Calculated properties

Calculations on a 2D form of ClGaTe (space group Pnnm, no. 58) (3 layers) with PBE+D3(BJ) yield an IP of 6.52 eV. Calculations on the (010) double perovskite La2MgO6Ti surface (5.6 Å film) with DFT (PBEsol) yield an IP of 5.27 eV. Calculations on the (001) Al2O5Si surface (space group Cmcm, no. 63) (9.1 Å film) with HSE06@PBE yield an IP of 9.34 eV. Calculations on the (001) surface plane of karrooite (magnesium dititanate) (space group Cmcm, no. 63) (5.1 Å film) with DFT-LDA yield an IP of 6.32 eV.